First-principles data

- non-crystalline germanium-selenium (13 at.% Ge and 87 at.% Se): r²SCAN with HSE06's shift (remark: a learned potential made the glass; this method failed a lab check: Tauc gap, between like materials) calculated optical band gap (Tauc) 1.70 eV
- non-crystalline Si-doped In2O3 (10 cation % Si): r²SCAN+rVV10 (remark: a learned potential made the glass) density 6.469 g/cm3, elastic modulus 102 GPa, cation coordination number (mean) 5.45, mean bond length 2.120 Å, formation energy per atom -1.91 eV/atom